amorphous InGaZnO4 of low density (5.24 g/cm³), O atom (bonded to 1 In and 2 Ga; 3.04 Å from the defect) at interstitial H (charge -1; as a hydroxyl; nearest metals Ga at 2.3 Å, Zn at 2.6 Å, Ga at 2.7 Å, Ga at 3.0 Å and In at 3.6 Å)
functional: DFT (r2SCAN)
remark: not checked against measurements; a learned potential made the glass; metals trap two of the electrons, and in HSE06 such forms are almost never as stable as charge +1; without the cell's charged background, about 0.2 eV higher per unit of positive charge; with the core hole its sign may differ
O 1s XPS binding energy shift (initial-state approximation) referenced to the mean of all O sites in the defect-free film: 0.10 eV
initial-state O 1s core-level binding energy shift relative to the same atom in the defect-free structure: 0.06 eV